First-principles data

Au2CuSn [Fm-3m], at 6 GPa by DFT-LDA => density of states within about 0.2 eV of the Fermi level 0.266 states/eV per atom, mean Fermi velocity 9.244 10⁵ m/s
RuCoSi [P4/nmm] by r2SCAN meta-GGA => density of states within about 0.2 eV of the Fermi level 0.728 states/eV per atom, spin polarisation near the Fermi level 0.83 %, largest spin moment on one atom 0.973 μB
NiPd5C2 [C2] by r2SCAN meta-GGA => density of states within about 0.2 eV of the Fermi level 0.420 states/eV per atom
AlAg5Zn2 [I4/mmm], with the lattice vectors of MgAg5Zn2 by DFT-LDA (remark: doubtful: the k-mesh, or the interpolation on it, may be too coarse) => density of states within about 0.2 eV of the Fermi level 0.233 states/eV per atom
AlIn2N2P [P3m1], strained +3.38% in shear between [11-20] and [1-100] by r2SCAN meta-GGA => density of states within about 0.2 eV of the Fermi level 0.091 states/eV per atom, energy relative to the unstrained cell 2.689 meV/atom, shear stress 1.504 GPa
NaCl-type ZnTe by TASK => density of states within about 0.2 eV of the Fermi level 0.367 states/eV per atom, mean Fermi velocity 6.063 10⁵ m/s
rhombohedral As by r2SCAN+D3(BJ) (remark: doubtful: the k-mesh, or the interpolation on it, may be too coarse) => density of states within about 0.2 eV of the Fermi level 0.079 states/eV per atom
La2Pt5Si2 [P4/mmm] by PBEsol+SOC => density of states within about 0.2 eV of the Fermi level 0.483 states/eV per atom
TiVAs [P-62m] by DFT (PBEsol) => density of states within about 0.2 eV of the Fermi level 0.880 states/eV per atom, spin polarisation near the Fermi level -36.28 %, largest spin moment on one atom 0.919 μB
Ag5Li3 [P4/mmm], external pressure of 12 GPa by HSE06 hybrid DFT => density of states within about 0.2 eV of the Fermi level 0.241 states/eV per atom
Nb8Ru [I4/mmm], -0.5% uniaxial strain along [100] by DFT (PBEsol) => density of states within about 0.2 eV of the Fermi level 0.921 states/eV per atom, energy relative to the unstrained cell 0.277 meV/atom, uniaxial stress, positive in tension -1.083 GPa
TiMoN2 [P-3m1] by DFT (PBEsol) => density of states within about 0.2 eV of the Fermi level 0.280 states/eV per atom